transition-state theory on r2SCAN+rVV10 gives the reaction B-O + H2O → B-OH + H-O of one molecule with one B-O bond in borosilicate glass with four B to 15 Si (modelled as Si30B8O72) (at one 1.36 Å bond picked for a low transition state, with the attacked B bonded to 3 O, and the leaving O to 1 B and 1 Si at an angle of 141° to the bond) (remark: not checked against measurements; the glass is a bond-switching model; may be several orders of magnitude too high; no tunnelling or back reaction) a log10 of the rate constant in s⁻¹ (once the molecule is beside the bond, 25 °C) of 0.0 and a log10 of the rate per bond in s⁻¹ (in equilibrium with the gas at 1 bar, 25 °C) of -0.2.

HSE06 on r2SCAN geometries predicts that a Zn atom (bonded to 5 O; 3.48 Å from the defect) at interstitial H (charge +1; as a hydroxyl; nearest metals Ga at 2.4 Å, Ga at 2.5 Å, Ga at 2.8 Å, Ga at 2.8 Å and In at 3.2 Å) in amorphous In-Ga-Zn-O (In:Ga:Zn = 2:3:1) (remark: such values missed their lab check; a learned potential made the glass) has a quadrupole coupling C_Q of ⁶⁷Zn of 25.3 MHz.

HSE06 gives a beryllium-on-hafnium substitution (BeHf) in monoclinic HfO₂ in P2₁/c, No. 14 (total magnetic moment 0 μB for q = 0 and 1 μB for q = -1, metastable configuration at q = -1) (remark: it has rearranged away from the named sites; the same atoms are lower as another defect; one charge is never the lowest (negative U); one vibration describes it poorly; such values missed their lab check) an effective phonon energy (charge 0, along the 0/-1 configuration coordinate) of 89 meV, a Huang Rhys factor (charge -1, from the geometry of charge 0) of 120 and an effective phonon energy (charge -1, along the 0/-1 configuration coordinate) of 32 meV.

PBE0-D3(BJ)//ωB97X-D3(BJ) predicts that the gas-phase dissociative ionization e⁻ + InMeEt → InEt⁺ + CH3 + 2 e⁻ (remark: not checked against measurements) has a thermochemical threshold energy at 0 K of 8.00 eV.

r2SCAN predicts that the hydrogen-vacancy pair (Hᵢ–V_Hf) in HfZrO₄ (hafnium zirconium oxide) in Pc, No. 7 (defect with net charge -1 in the polar orthorhombic polymorph, (001) planes occupied alternately by hafnium and zirconium) has a Bader charge of O (one atom 1.6 Å from the defect's centre) of -1.36 e, a Bader charge of O (one atom 1.9 Å from the defect's centre) of -0.65 e, a Bader charge of O (one atom 2.0 Å from the defect's centre) of -1.28 e, a Bader charge of O (one atom 2.3 Å from the defect's centre) of -1.28 e, a Bader charge of O (one atom 2.4 Å from the defect's centre) of -0.77 e and a Bader charge of O (one atom 2.8 Å from the defect's centre) of -1.32 e.

rev-vdW-DF2//r2SCAN+rVV10 predicts that the reaction O-H* + (O)2MoCl3* → (O)3MoCl2* + HCl (later ligand exchange; following O-H* + MoCl5 → O-MoCl4* + HCl and then O-H* + O-MoCl4* → (O)2MoCl3* + HCl; the grafted Mo is bonded to two O of the surface) on non-crystalline SiO₂ with 4.1 surface OH per nm² (slab model with a 1.45 nm² lateral cell) (remark: not checked against measurements; one patch of a glass that a learned potential made) has a reaction energy (to the separated products) of 0.91 eV, a reaction energy (to the adsorbed products, before desorption) of 0.72 eV and a desorption energy of the gaseous product of 0.19 eV.

harmonic transition-state theory on RPBE//rev-vdW-DF2 gives the reaction Al(dmap)Cl* → Al(dmap)* + Cl* on Al-terminated θ-CuAl2(001) (dmap: 1-dimethylamino-2-propoxide) (remark: the surface itself rearranges; an earlier saddle may be higher) a log10 of the forward rate constant in s⁻¹ (200 °C) of 6.8, a log10 of the forward rate constant in s⁻¹ (300 °C) of 7.8, a log10 of the forward rate constant in s⁻¹ (400 °C) of 8.4 and a log10 of the backward rate constant in s⁻¹ (300 °C, per site at unit coverages) of 10.1.

transition-state theory on optB88-vdW//r2SCAN+rVV10 predicts that MoCl5 adsorbed on a full inhibitor layer of (dimethylamino)trimethylsilane (bound by SiMe3(NMe2) + H* → SiC3H9* + C2H7N; 2.0 per nm²), less one molecule per cell, on β-Si3N4(0001) with 6.0 OH and 6.0 NH per nm² (1.50 nm² cell) (remark: not checked against measurements; the slab has a lower form; with estimated vibrations) has a Arrhenius activation energy of molecular desorption (400 °C) of 1.46 eV, a log10 of the rate constant of molecular desorption in s⁻¹ (250 °C) of 3.5, a log10 of the rate constant of molecular desorption in s⁻¹ (400 °C) of 6.7 and a log10 of the rate constant of molecular desorption in s⁻¹ (550 °C) of 8.6.